First-principles data

Within HSE06, as a correction to r2SCAN+rVV10, the HgBeTe2 (110) surface [I-42d] is found to have an ionisation energy by HSE06 of 5.41 eV and an electron affinity by HSE06 at the most stable face of 3.52 eV.

Within HSE06, as a correction to r2SCAN, the La3YO6 (110) surface [Ia-3] (remark: from the mean of two faces 0.8 eV apart) is found to have an ionisation energy by HSE06 of 5.07 eV and an electron affinity by HSE06 of 0.52 eV.

the Ba3MoO6 (21-34) surface [R-3] was studied in HSE06, as a correction to r2SCAN+rVV10, where its ionisation energy by HSE06 equals 5.03 eV and its electron affinity by HSE06 equals 1.25 eV.

the MgZrO3 (11-20) surface [R-3] was studied in HSE06, as a correction to r2SCAN+rVV10, where its ionisation energy by HSE06 equals 8.39 eV and its electron affinity by HSE06 equals 2.19 eV.

Within HSE06, as a correction to r2SCAN+rVV10, the (0001) surface of NaLuS2 [R-3m] is found to have an ionisation energy by HSE06 of 3.46 eV and an electron affinity by HSE06 of 0.23 eV.

Within HSE06, as a correction to r2SCAN+rVV10, the MgGeAs2 (110) surface [I-42d] is found to have an ionisation energy by HSE06 of 5.35 eV and an electron affinity by HSE06 at the most stable face of 3.57 eV.

the C2N2 (001) surface [Pbca] was studied in HSE06, as a correction to r2SCAN+rVV10 (remark: about 0.5 eV more on a face of like energy), where its ionisation energy by HSE06 equals 9.54 eV and its electron affinity by HSE06 equals 3.61 eV.

Within HSE06, as a correction to r2SCAN, the BeZnSi2As4 (110) surface [I-4] is found to have an ionisation energy by HSE06 of 5.52 eV and an electron affinity by HSE06 of 3.76 eV.

the Li2TcI6 (0001) surface [R-3] was studied in HSE06, as a correction to r2SCAN+rVV10, where its ionisation energy by HSE06 equals 6.63 eV and its electron affinity by HSE06 equals 4.83 eV.

The (010) surface of As2Se3 [P21/c] was studied in HSE06, as a correction to r2SCAN+rVV10, where its ionisation energy by HSE06 equals 5.44 eV and its electron affinity by HSE06 equals 3.74 eV.

Within HSE06, as a correction to r2SCAN+rVV10, the AgTaO3 (001) surface [C2/m] (remark: about 1.4 eV more on a face of like energy) is found to have an ionisation energy by HSE06 of 6.48 eV and an electron affinity by HSE06 at the most stable face of 3.24 eV.

Within HSE06, as a correction to r2SCAN+rVV10, the Sr2MgTi3O9 (001) surface [P4/mmm] (remark: a learned potential puts a cut that couldn't be used 0.33 J/m² lower; the crystal distorts in a learned potential) is found to have an ionisation energy by HSE06 of 7.55 eV and an electron affinity by HSE06 of 4.17 eV.

the CdVO3Cl (010) surface [Pnma] (against: InP) was studied in HSE06, as a correction to r2SCAN+rVV10 (remark: about 0.3 eV more on a face of like energy), where its ionisation energy by HSE06 equals 8.51 eV and its electron affinity by HSE06 equals 4.42 eV.

Within HSE06, as a correction to r2SCAN+rVV10, the (100) surface of BaLa2O4 [Fd-3m] (remark: from the mean of two faces 0.5 eV apart) is found to have an ionisation energy by HSE06 of 4.69 eV and an electron affinity by HSE06 at the most stable face of -0.18 eV.

Within HSE06, as a correction to r2SCAN+rVV10, the Hg2Sb3Cl (110) surface [C2/c] is found to have an ionisation energy by HSE06 of 5.31 eV and an electron affinity by HSE06 of 4.24 eV.

the Zn2SeS (100) surface [P-4m2] was studied in HSE06, as a correction to r2SCAN+rVV10, where its ionisation energy by HSE06 equals 6.41 eV and its electron affinity by HSE06 at the most stable face equals 3.56 eV.